Simulation summary

We ran DFT (PBEsol) on FeMnPtNi in Pmmm, no. 47 (+3% biaxial (001) strain at constant perpendicular cell length) and found that its net magnetization is 0.00 μ_B/atom.